{"formula": "La6InBi2Te3", "sg": "C2/m", "xc": "r2SCAN+rVV10", "Te 5s electron count per atom (filled states)": 1.6, "occupied Te 5s band center relative to the Fermi level [eV]": -11.97, "Te 5p electron count per atom (filled states)": 4.4, "occupied Te 5p band center relative to the Fermi level [eV]": -3.73}
{"formula": "RuNpRhO6", "sg": "P-31c", "xc": "DFT-HSE06", "calculated minimum direct band gap [eV]": 1.53}
{"formula": "C6H6NNaO3S", "sg": "P2_1/c", "xc": "r2SCAN+rVV10", "C 2p electron count per atom (filled states)": 2.9, "VBM-referenced center of mass of the occupied C 2p partial DOS [eV]": -5.04, "O 2p electron count per atom (filled states)": 4.9, "VBM-referenced center of mass of the occupied O 2p partial DOS [eV]": -3.92, "N 2p electron count per atom (filled states)": 4.1, "VBM-referenced center of mass of the occupied N 2p partial DOS [eV]": -5.37}
{"formula": "CaLaY2", "sg": "R3m", "xc": "DFT-r2SCAN", "imaginary part of the dielectric constant due to interband transitions at 3 eV": 7.3, "imaginary part of the dielectric constant due to interband transitions at 5 eV": 3.2}
{"formula": "HfPtBa2O6", "sg": "Fm-3m", "xc": "DFT-r2SCAN", "C11 [GPa]": 356, "C12 [GPa]": 89.3, "C44 [GPa]": 85.8}
{"formula": "Mg4Cu2Zn", "sg": "R-3m", "xc": "DFT-r2SCAN", "density of electronic states at ε_F [per eV per atom]": 0.28}
{"formula": "C16H19FO", "sg": "P2_1", "xc": "r2SCAN+rVV10", "m_e* (DOS) [m0]": 7.1, "N_C (300 K) [cm⁻³]": 4.8e+20, "energy separation to the next conduction band [eV]": 0.06, "m*_DOS,h [m0]": 19, "hole effective density of states (Nv) at 300 K [cm⁻³]": 2e+21, "VB1–VB2 splitting [eV]": 0.00}
{"formula": "Y3GeO8H3", "sg": "P2_1/m", "xc": "r2SCAN shifted to the HSE06 gap", "refractive index in the long-wavelength limit": 1.83, "high-frequency dielectric constant": 3.37, "refractive index at 589 nm": 1.86, "birefringence in the long-wavelength limit": 0.014, "optical birefringence at 589 nm": 0.014, "Abbe no.": 55}
{"formula": "HfAg2RbCsTe4", "sg": "P2", "xc": "r2SCAN+rVV10", "main component V_zz of the EFG tensor at Cs [×10²¹ V/m²]": -2.54, "asymmetry parameter of the electric field gradient at Cs": 0.37, "abs(C_Q) for Cs [MHz]": 0.210, "position of the highest-frequency peak in the cesium NQR spectrum [MHz]": 0.044, "main component V_zz of the EFG tensor at Rb [×10²¹ V/m²]": -1.80, "asymmetry parameter of the electric field gradient at Rb": 0.54}
{"formula": "Ga2Pt2ScBa", "sg": "P-3m1", "xc": "DFT-r2SCAN", "C11 [GPa]": 154, "C12 [GPa]": 87.3, "C13 [GPa]": 47.8, "C33 [GPa]": 106, "C44 [GPa]": 12.8, "C14 [GPa]": -0.2}
{"formula": "Y5Ni2Sb", "sg": "I4/mcm", "xc": "DFT-r2SCAN", "density of electronic states at ε_F [per eV per atom]": 0.81}
{"formula": "URu2Zn", "sg": "P4/mmm", "xc": "DFT-r2SCAN", "mean U Bader volume [Å^3]": 17.2, "mean Ru Bader volume [Å^3]": 16.8, "mean Zn Bader volume [Å^3]": 12.1}
{"formula": "Au6Pd2Zr", "sg": "C2/m", "xc": "DFT-r2SCAN", "C46 [GPa]": -2.3}
{"formula": "Ta3Ge2", "sg": "P4/mbm", "xc": "DFT-r2SCAN", "N(E_F) with SOC [per eV per atom]": 0.54}
{"formula": "PtCo5Mg2B2", "sg": "P4/mbm", "xc": "DFT-r2SCAN", "site-projected magnetic moment of Pt [μ_B]": 0.47, "site-projected magnetic moment of B [μ_B]": -0.06}
{"formula": "Mg3Ge2", "sg": "P4_32_12", "xc": "DFT-r2SCAN", "mean atomic volume [Å3/atom]": 19.6}
{"formula": "Ni4BP", "sg": "C2/c", "xc": "DFT-r2SCAN", "spectral width of the indefinite-permittivity range [eV]": 0.00, "avg. Im ε_inter for λ from 800 to 2500 nm": 31}
{"formula": "Cu4TeS3", "sg": "Pmn2_1", "xc": "DFT-r2SCAN", "E_f [eV/atom]": -0.21}
{"formula": "CsCd2", "sg": "Imma", "xc": "DFT-r2SCAN", "imaginary part of the dielectric constant due to interband transitions at 3 eV": 8.2, "imaginary part of the dielectric constant due to interband transitions at 5 eV": 1.7}
{"formula": "Zr2Sc6Y", "sg": "P-6m2", "xc": "DFT-r2SCAN", "saturation magnetic polarisation J_s [T]": 0.043, "spin polarization of the density of states at the Fermi level [%]": -1}
{"formula": "AgGd2RbS4", "sg": "Cmcm", "xc": "r2SCAN+rVV10", "E_f [eV/atom]": -1.83}
{"formula": "FeS2O8", "sg": "R3", "xc": "r2SCAN+U", "hole effective density of states (Nv) at 300 K [cm⁻³]": 9.4e+20, "energy separation to the next valence band of the same spin [eV]": 0.00, "energy separation between the spin-up and spin-down valence-band maxima [eV]": 0.20}
{"formula": "Au2La3As4", "sg": "C2/m", "xc": "r2SCAN+rVV10", "worst-axis resistivity scaling figure of merit ρ_0 × λ [×10⁻¹⁶ Ω m²]": 68.6}
{"formula": "PtRuCaGe2", "sg": "I-4m2", "xc": "DFT-r2SCAN", "real part of the dielectric function at 633 nm": 1.1, "imaginary relative permittivity (2nk) at 633 nm": 17}
{"formula": "Ni2SiP", "sg": "P2_1/c", "xc": "DFT-r2SCAN", "3d-projected local density of states at the Fermi level per eV per nickel atom": 0.41, "3p-projected local density of states at the Fermi level per eV per silicon atom": 0.27, "3p-projected local density of states at the Fermi level per eV per phosphorus atom": 0.34}
{"formula": "KN2H6Cl", "sg": "C2/c", "xc": "r2SCAN+rVV10", "distance to the convex hull [meV atom⁻¹]": 27, "atomization energy per atom [eV/atom]": 3.31, "crystal density [g/cm³]": 1.60}
{"formula": "CoFe14Mn", "sg": "Cmmm", "xc": "DFT-r2SCAN", "modulus of elasticity in shear [GPa]": 75.4, "Young modulus [GPa]": 197, "Poisson ratio": 0.31, "crystal density [g/cm³]": 7.83, "hydrostatic bulk modulus [GPa]": 170, "universal elastic anisotropy index": 1.5}
{"formula": "Be2GeSiAs4", "sg": "I-4", "xc": "r2SCAN shifted to the HSE06 gap", "refractive index in the long-wavelength limit": 3.17, "high-frequency dielectric constant": 10.0, "refractive index at 589 nm": 3.60, "birefringence in the long-wavelength limit": 0.025, "optical birefringence at 589 nm": 0.027, "direct optical absorption onset E_onset at 1 μm⁻¹ [eV]": 2.14}
{"formula": "Ru6Zr5Sb", "sg": "Immm", "xc": "DFT-r2SCAN", "Sb 5p electron count per atom (filled states)": 3.3, "occupied Sb 5p band center relative to the Fermi level [eV]": -5.37}
{"formula": "PtMn4Nb", "sg": "F-43m", "xc": "DFT-r2SCAN", "slope of ln(magnetic moment) vs. ln(volume)": 1.80, "hydrostatic bulk modulus [GPa]": 102}
{"formula": "CrB-type niobium monoboride", "xc": "DFT-r2SCAN", "modulus of elasticity in shear [GPa]": 210, "Young modulus [GPa]": 502, "Poisson ratio": 0.19, "crystal density [g/cm³]": 7.54, "hydrostatic bulk modulus [GPa]": 273, "universal elastic anisotropy index": 0.08, "lab value": "density = 7.6 g/cm³ (Bf, orthorhombic)"}
{"formula": "Bi4Pd2Rh", "sg": "C2/m", "xc": "DFT-r2SCAN", "modulus of elasticity in shear [GPa]": 29.5, "Young modulus [GPa]": 79.0, "Poisson ratio": 0.34, "crystal density [g/cm³]": 11.4, "hydrostatic bulk modulus [GPa]": 82.9, "universal elastic anisotropy index": 1.1}